DFT results

At the DFT-r2SCAN level, apatite-type Pb5(AsO4)3Cl shows an ab-plane effective electron mass of 0.91 m_0 and an electron effective mass along the c axis of 0.68 m_0.